the gas-phase dissociative ionization e⁻ + MoMe(CO) → MoMe + CO⁺ + 2 e⁻ | r²SCAN-D4//ωB97X-D3(BJ) (remark: not checked against measurements) | minimum energy thermochemically required for the reaction at 0 K: 14.94 eV